pseudomorphic Si0.5Ge0.5 on Si(001), Ge atom (bonded to 2 Si at 2.41 to 2.49 Å and 1 Ge at 2.47 Å; 2.0 Å from the defect's centre; 6.2 Å into the Si0.5Ge0.5 from the interface) at a Ge vacancy (charge -1; spin moment 1 μB; 4.9 Å into the Si0.5Ge0.5 from the interface) in a stack by r2SCAN ΔSCF on HSE06 geometries (remark: atoms' shifts narrowly missed their lab check; one small model of the interface; the mean of any spin-split line) -> E_B(Ge 2p, with defect) − E_B(Ge 2p, same atom without defect) -0.83 eV